{"formula": "LaY4P5 (010)", "sg": "Immm, No. 71", "case": "11.4 Å film", "xc": "optB88-vdW", "remark": "doubtful", "work function Φ [eV]": 3.66}
{"formula": "BaSrPt2Ga2", "sg": "P-3m1", "case": "(11-20) surface, 8.7 Å film", "xc": "optB88-vdW", "work function Φ [eV]": 3.38}
{"formula": "Hf2NiCu3Al2", "sg": "P3m1", "case": "(11-20) surface, 4.1 Å film", "xc": "r²SCAN+rVV10", "work function Φ [eV]": 4.37}
{"formula": "HfPtSe2Te2", "case": "neutral vacancy on the Hf sublattice in a sheet, 36-atom cell", "xc": "HSE03", "remark": "doubtful: this k-mesh is coarse for a metal", "work function Φ [eV]": 5.37}